HSE06 hybrid DFT run on AgZn2GaO4 in I-42m, Mg substituting for Ag, 1 in 4 finished: computed widest gap in the density of states around EF = 1.337 eV, computed energy separation between the highest filled and lowest empty states = 0.000 eV
HSE06+D3(BJ) run on monoclinic Hf3 S4 Se4 Zr1 in #10, Te substituting for Se (next to 3 Hf), substituted fraction x = 1/8 finished: computed widest gap in the density of states around EF = 0.841 eV, computed energy separation between the highest filled and lowest empty states = 0.841 eV